PET-MAD-S 1.6 (machine-learned potential) run on γ-silicon nitride, at 20 GPa finished: H − H(I-43d) = -87.88 meV atom⁻¹